HZO (HfZrO$_{4}$) in #7, point defect N$_{O}$, polar orthorhombic phase, Hf and Zr in alternate (001) planes, charge +2, at a 3-fold site of O, C1 symmetry by DFT (r2SCAN) => length of the defect's N-O bond 1.400 Å, total spin magnetic moment 1 μ_B